{"compound": "cubic Ni3Al", "space_group": "Pm-3m", "system": "one S atom captured by the Ni monovacancy, sulfur with 8 Ni and 4 Al in its coordination shell", "method": "r2SCAN", "remark": "run without spin, though r2SCAN would give the crystal moments", "closest S-Ni contact [angstrom]": 2.42, "closest S-Al contact [angstrom]": 2.67, "distance from S to the nearest ideal Ni lattice site (vacant) [angstrom]": 0.00}